First-principles data

1. 4H-SiC in P63mc, complex of a Ga atom occupying a Si lattice site and a P atom occupying a C lattice site, 4H polytype, charge 0, Cs symmetry: PBEsol at r2SCAN's lattice mean P–Si distance (defect P to 3 Si neighbours) 2.131 Å